Simulation summary

At the DFT (r2SCAN) level, an arsenic-for-oxygen substitution (AsO) in LiNbO3-type TiZnO3 (sublattice concentration 1/24) shows a total spin moment ms of the cell of 1 μ_B and a maximum atom-resolved spin moment of 0.337 μ_B. At the DFT (r2SCAN) level, a titanium-for-copper substitution (TiCu) in CuBS2 in I-42d (Ti doping level: 10%) shows a total spin moment ms of the cell of 2.926 μ_B and a maximum atom-resolved spin moment of 1.558 μ_B.